compound; space group; system; method; remark; result
β-Ga₂O₃; C2/m, #12; Li–F defect pair (Li(Ga)–F(O)), -1 charge state, on the oxygen site coordinated by 3 Ga at 1.84 to 1.94 Å and the gallium site coordinated by 4 O at 1.84 to 1.87 Å; r²SCAN; such values missed their lab check; "initial-state O 1s core-level binding-energy shift relative to the perfect crystal, averaged over 2 atoms 2.3 Å from the defect center -1.75 eV; defect-induced change in the 1s binding energy of one oxygen atom 2.5 Å from the center of the defect (initial-state model, relative to the perfect crystal) -1.42 eV; initial-state O 1s core-level binding-energy shift relative to the perfect crystal, averaged over 2 atoms 3.1 Å from the defect center -0.13 eV; initial-state O 1s core-level binding-energy shift relative to the perfect crystal, averaged over 2 atoms 3.2 Å from the defect center -0.29 eV; defect-induced change in the 1s binding energy of one oxygen atom 3.5 Å from the center of the defect (initial-state model, relative to the perfect crystal) -0.04 eV; initial-state O 1s core-level binding-energy shift relative to the perfect crystal, averaged over 2 atoms 3.6 Å from the defect center -0.12 eV"
(NH₂ + H)/AlN(101̄0) at full coverage (one NH₂ atop each surface Al, one H atop each surface N); -; "band of the Hf-N stretch of NH2 bonded to Hf (mixed with the antisymmetric Al-N stretch of NH bonded to three Al; one mode per cell) at the reacting site before the step N-H* + N-Hf(NH2)3* → (N)2Hf(NH2)2* + NH3 (earlier: HfCl4 binds at N-H and loses Cl as HCl, then NH3 replaces the grafted group's Cl with NH2, releasing HCl (three times)), 0.9 nm² per periodic cell"; rev-vdW-DF2; -; average bond length for the stretching mode 2.098 Å